Calculated properties

When Ge1 Ni1 Zn1 [#74] is calculated with PET-OMat-S (machine-learned potential), the arithmetic mean of the Voigt and Reuss shear moduli is 41.03 GPa, the Hill Young's modulus EH is 108.3 GPa, the Poisson's ratio (Hill) is 0.320, the polycrystalline longitudinal elastic wave velocity vl is 4.680 km s⁻¹, the speed of sound (shear waves, polycrystal) is 2.407 km s⁻¹ and the Debye temperature ΘD from the average sound velocity is 322.7 K.
When La1 O6 Pt1 Sb1 [#149] is calculated with MACE-MPA-0 (machine-learned potential), the arithmetic mean of the Voigt and Reuss shear moduli is 44.44 GPa, the Hill Young's modulus EH is 119.4 GPa, the elastic stiffness coefficient c11 is 207.8 GPa, the elastic stiffness coefficient c12 is 111.1 GPa, the elastic stiffness coefficient c13 is 92.11 GPa and the elastic stiffness coefficient c33 is 155.6 GPa.
When Ge1 Si1 Ta4 [#97] is calculated with PET-OMat-S (machine-learned potential), the arithmetic mean of the Voigt and Reuss shear moduli is 103.7 GPa, the Hill Young's modulus EH is 266.7 GPa, the elastic stiffness coefficient c11 is 320.7 GPa, the elastic stiffness coefficient c12 is 172.4 GPa, the elastic stiffness coefficient c13 is 138.6 GPa and the elastic stiffness coefficient c33 is 334.9 GPa.
We ran PBEsol on Ge1 K1 Sb1 [#156] and found that its arithmetic mean of the Voigt and Reuss shear moduli is 16.69 GPa, its Hill Young's modulus EH is 41.97 GPa, its elastic stiffness coefficient c11 is 64.68 GPa, its elastic stiffness coefficient c12 is 16.93 GPa, its elastic stiffness coefficient c13 is 17.02 GPa and its elastic stiffness coefficient c33 is 36.81 GPa.
We ran MACE-MPA-0 (machine-learned potential) on Al1 Fe8 Ga2 Zn1 [#2] and found that its arithmetic mean of the Voigt and Reuss shear moduli is 63.77 GPa, its Hill Young's modulus EH is 170.6 GPa, its highest Γ-point phonon frequency of the simulation cell is 323.8 cm^-1, its ΔH_mix relative to Fe4GaAl (C2/m) and Fe4GaZn (C2/m) is -3.749 meV atom⁻¹, its Poisson's ratio (Hill) is 0.337 and its polycrystalline longitudinal elastic wave velocity vl is 5.889 km s⁻¹.
We ran MACE-MPA-0 (machine-learned potential) on Co1 Cu1 In2 [#44] and found that its arithmetic mean of the Voigt and Reuss shear moduli is 36.79 GPa, its Hill Young's modulus EH is 95.57 GPa, its Poisson's ratio (Hill) is 0.299, its polycrystalline longitudinal elastic wave velocity vl is 3.941 km s⁻¹, its speed of sound (shear waves, polycrystal) is 2.111 km s⁻¹ and its Debye temperature ΘD from the average sound velocity is 269.3 K.
When Ga2 N4 Si1 Sr1 [#121] is calculated with PET-MAD-S 1.6 (machine-learned potential), the arithmetic mean of the Voigt and Reuss shear moduli is 77.57 GPa, the Hill Young's modulus EH is 198.7 GPa, the elastic stiffness coefficient c11 is 304.2 GPa, the elastic stiffness coefficient c12 is 107.8 GPa, the elastic stiffness coefficient c13 is 130.6 GPa and the elastic stiffness coefficient c33 is 137.8 GPa.
We ran PBEsol on Sr2HFCl2 [P-4m2] and found that its arithmetic mean of the Voigt and Reuss shear moduli is 26.38 GPa, its Hill Young's modulus EH is 67.14 GPa, its elastic stiffness coefficient c11 is 87.60 GPa, its elastic stiffness coefficient c12 is 25.24 GPa and its elastic stiffness coefficient c13 is 36.91 GPa.
When Lu1 O4 Sb1 [#13] is calculated with PBEsol, the arithmetic mean of the Voigt and Reuss shear moduli is 58.08 GPa, the Hill Young's modulus EH is 146.7 GPa, the Poisson's ratio (Hill) is 0.263, the polycrystalline longitudinal elastic wave velocity vl is 4.718 km s⁻¹ and the speed of sound (shear waves, polycrystal) is 2.677 km s⁻¹.
We ran MACE-MPA-0 (machine-learned potential) on La2RhC [Immm] and found that its arithmetic mean of the Voigt and Reuss shear moduli is 19.90 GPa, its Hill Young's modulus EH is 53.62 GPa, its Poisson's ratio (Hill) is 0.347, its polycrystalline longitudinal elastic wave velocity vl is 3.710 km s⁻¹, its speed of sound (shear waves, polycrystal) is 1.795 km s⁻¹ and its Debye temperature ΘD from the average sound velocity is 201.7 K.
We ran PET-OMat-S+D3(BJ) (machine-learned potential) on Al3B2As5 [Imm2] and found that its arithmetic mean of the Voigt and Reuss shear moduli is 56.55 GPa, its Hill Young's modulus EH is 140.2 GPa, its Poisson's ratio (Hill) is 0.239, its Vickers hardness HV from an empirical formula is 8.539 GPa, its polycrystalline longitudinal elastic wave velocity vl is 6.260 km s⁻¹ and its speed of sound (shear waves, polycrystal) is 3.664 km s⁻¹.
When Cd5 O1 S4 [#119] is calculated with PET-OMAD-S (machine-learned potential), the arithmetic mean of the Voigt and Reuss shear moduli is 16.02 GPa, the Hill Young's modulus EH is 44.49 GPa, the elastic stiffness coefficient c11 is 99.59 GPa, the elastic stiffness coefficient c12 is 46.22 GPa, the elastic stiffness coefficient c13 is 60.06 GPa and the elastic stiffness coefficient c33 is 71.36 GPa.
When Br1 Cs2 F5 K1 Mo1 [#107] is calculated with HSEsol, the arithmetic mean of the Voigt and Reuss shear moduli is 8.56 GPa, the Hill Young's modulus EH is 22.54 GPa, the highest Γ-point phonon frequency of the simulation cell is 495.6 cm^-1, the highest spin moment of any atom is 1.936 Bohr magnetons, the Poisson's ratio (Hill) is 0.316 and the polycrystalline longitudinal elastic wave velocity vl is 2.786 km s⁻¹.
We ran PET-OMAD-S (machine-learned potential) on Al1 In2 Y1 [#123] and found that its arithmetic mean of the Voigt and Reuss shear moduli is 39.54 GPa, its Hill Young's modulus EH is 99.02 GPa, its elastic stiffness coefficient c11 is 109.3 GPa, its elastic stiffness coefficient c12 is 41.28 GPa, its elastic stiffness coefficient c13 is 46.31 GPa and its elastic stiffness coefficient c33 is 113.3 GPa.
When Sc5GaN6 [P2/m] is calculated with MACE-MPA-0 (machine-learned potential), the arithmetic mean of the Voigt and Reuss shear moduli is 132.2 GPa, the Hill Young's modulus EH is 323.8 GPa, the Poisson's ratio (Hill) is 0.224, the polycrystalline longitudinal elastic wave velocity vl is 8.925 km s⁻¹, the speed of sound (shear waves, polycrystal) is 5.321 km s⁻¹ and the Debye temperature ΘD from the average sound velocity is 783.4 K.
When Li1 Pb1 Sb1 [#129] is calculated with PBEsol, the arithmetic mean of the Voigt and Reuss shear moduli is 27.58 GPa, the Hill Young's modulus EH is 67.74 GPa, the elastic stiffness coefficient c11 is 79.98 GPa, the elastic stiffness coefficient c12 is 29.65 GPa and the elastic stiffness coefficient c13 is 22.11 GPa.
We ran PET-MAD-S 1.6 (machine-learned potential) on Al2NP [Pmn21] and found that its arithmetic mean of the Voigt and Reuss shear moduli is 65.85 GPa, its Hill Young's modulus EH is 168.4 GPa, its Poisson's ratio (Hill) is 0.279, its Vickers hardness HV from an empirical formula is 9.943 GPa, its polycrystalline longitudinal elastic wave velocity vl is 8.746 km s⁻¹ and its speed of sound (shear waves, polycrystal) is 4.846 km s⁻¹.
When B7N4P3 [I-4m2] is calculated with PBEsol, the arithmetic mean of the Voigt and Reuss shear moduli is 228.6 GPa, the Hill Young's modulus EH is 528.0 GPa, the elastic stiffness coefficient c11 is 565.4 GPa, the elastic stiffness coefficient c12 is 57.99 GPa and the elastic stiffness coefficient c13 is 133.4 GPa.
We ran PBEsol on Ag1 Br6 Ca2 Li1 [#146] and found that its arithmetic mean of the Voigt and Reuss shear moduli is 8.77 GPa, its Hill Young's modulus EH is 23.89 GPa, its elastic stiffness coefficient c11 is 39.40 GPa, its elastic stiffness coefficient c12 is 22.87 GPa and its elastic stiffness coefficient c13 is 23.57 GPa.
We ran SevenNet-0 (machine-learned potential) on Cd1 Ir1 Ni1 Pb1 [#216] (remark: doubtful: the cell is unstable against strain in DFT) and found that its arithmetic mean of the Voigt and Reuss shear moduli is 17.63 GPa, its Hill Young's modulus EH is 50.58 GPa, its elastic stiffness coefficient c11 is 136.5 GPa, its elastic stiffness coefficient c12 is 124.2 GPa, its elastic stiffness coefficient c44 is 34.48 GPa and its Poisson's ratio (Hill) is 0.434.
We ran SevenNet-l3i5 (machine-learned potential) on Mg4RhZn [P4/mmm] and found that its arithmetic mean of the Voigt and Reuss shear moduli is 13.64 GPa, its Hill Young's modulus EH is 36.94 GPa, its elastic stiffness coefficient c11 is 79.74 GPa, its elastic stiffness coefficient c12 is 50.69 GPa, its elastic stiffness coefficient c13 is 50.26 GPa and its elastic stiffness coefficient c33 is 41.39 GPa.
We ran PBEsol on Cu2 In2 S3 Te1 [#5] and found that its arithmetic mean of the Voigt and Reuss shear moduli is 24.49 GPa, its Hill Young's modulus EH is 65.60 GPa, its Poisson's ratio (Hill) is 0.340, its polycrystalline longitudinal elastic wave velocity vl is 4.357 km s⁻¹, its speed of sound (shear waves, polycrystal) is 2.148 km s⁻¹ and its Debye temperature ΘD from the average sound velocity is 253.6 K.
When Ga1 Ge1 Ru2 [#123] is calculated with PET-OMat-S (machine-learned potential), the arithmetic mean of the Voigt and Reuss shear moduli is 64.85 GPa, the Hill Young's modulus EH is 175.5 GPa, the elastic stiffness coefficient c11 is 343.3 GPa, the elastic stiffness coefficient c12 is 128.4 GPa, the elastic stiffness coefficient c13 is 128.2 GPa and the elastic stiffness coefficient c33 is 333.5 GPa.
When Ca1 Cu1 N1 [#131] is calculated with MACE-MPA-0 (machine-learned potential), the arithmetic mean of the Voigt and Reuss shear moduli is 46.45 GPa, the Hill Young's modulus EH is 117.2 GPa, the elastic stiffness coefficient c11 is 207.8 GPa, the elastic stiffness coefficient c12 is 46.19 GPa, the elastic stiffness coefficient c13 is 37.11 GPa and the elastic stiffness coefficient c33 is 113.8 GPa.